Compound, Case, Functional, Remark, Result
clean Si(111)-2×2 with adatoms, "band of the scissor of BH2 bonded to Si (one mode per cell) at the reacting site after the step BH3(g) → BH2* + H* (at an adatom and the nearest rest atom (bare Si and bare Si)), simulation cell of 1.5 nm²", PBEsol, the product may have lower forms, harmonic wavenumber 1032 cm-1
amorphous In-Ga-Zn-O (In:Ga:Zn = 3:1:1), "O atom (bonded to 2 In and 2 Ga; to 2 In and 1 Ga without the defect; 2.98 Å from the defect) at interstitial H (charge -1; as a hydroxyl; nearest metals Ga at 2.5 Å, In at 2.7 Å, In at 3.0 Å, In at 3.0 Å and In at 3.3 Å)", r²SCAN, "such values missed their lab check; a learned potential made the glass; it may ionize in a larger cell; metals trap two of the electrons, and in HSE06 such forms are almost never as stable as charge +1; includes a lasting rearrangement of the glass", quadrupole coupling C_Q of ¹⁷O 2.45 MHz; field-gradient asymmetry η 0.48
amorphous Si-O-C network in which 9% of the atoms are C and none are H (model stoichiometry Si42C10O64), "one NH3 molecule, most favorable site in one cell, center to nearest glass atom 2.29 Å before insertion, shortest contact after insertion 1.96 Å for N–Si", r2SCAN on r2SCAN+rVV10 geometries, "not checked against measurements; the glass is a bond-switching model; for the intact gas, which may also react with the glass", "solution energy (from the free gas, negative if bound) -1.13 eV"
"hydroxylated monoclinic ZrO2(-111), with 4.5 bridging OH per nm²", "reaction O-H* + SiMe2(NMe2)2 → O-SiMe2(NMe2)* + HNMe2 (SiMe2(NMe2)2 = bis(dimethylamino)dimethylsilane), 1.33 nm² cell, gas at 10 Pa", transition-state theory on optB88-vdW//r2SCAN+rVV10, r2SCAN+rVV10 missed its lab check on sticking probabilities; includes a rearrangement of the surface, "log10 of the net rate per site in s⁻¹, ignoring competing reactions (150 °C) 3.0; log10 of the net rate per site in s⁻¹, ignoring competing reactions (250 °C) 2.2; log10 of the net rate per site in s⁻¹, ignoring competing reactions (350 °C) 1.3; log10 of the net rate per site in s⁻¹, ignoring competing reactions (450 °C) 0.7"